DFT results

compound & symmetry & case & method & lowest optical phonon at the zone centre (negative if imaginary) [cm⁻¹] \\
\hline
SnMoS4 & Imma & - & MACE-MPA-0 (machine-learned potential) & -177.3 \\
ordered Si0.5Ge0.5 & Imm2 & +2% biaxial strain in the (001) plane, other dimensions held & Tersoff (force field) & 114.7 \\